According to DFT-HSE06, Nb2TiSnS4Se4 (C2/m) (remark: doubtful: it includes the strain energy of another functional's geometry) has an energy relative to the composition-weighted average of NbSnS2Se2 and NbTiS2Se2 in their P-3m1 forms of 25.61 meV atom⁻¹.